a Si dangling bond (backed by three Si) near the interface of nitrided SiO2 on Si(001), 1.4 Å into the Si from interface 1, Fermi level at the VBM of Si, against H2 molecules / HISS (remark: one site in one model; not checked against measurements) / formation energy from the H-passivated site (charge +1): 1.23 eV / formation energy from the H-passivated site (charge 0): 1.26 eV / formation energy from the H-passivated site (charge -1): 2.42 eV
Si dangling bond (two Si and one O back bonds) near the interface of Al-doped HfO2/SiO2/Si(001), 0.6 Å into the Si from interface 1, the upper (001) face of Si against SiO2, Fermi level at the VBM of Si, against H2 molecules / HSE06 (remark: one site in one model; not checked against measurements) / formation energy from the H-passivated site (charge +1): 1.07 eV / formation energy from the H-passivated site (charge 0): 1.38 eV / formation energy from the H-passivated site (charge -1): 2.58 eV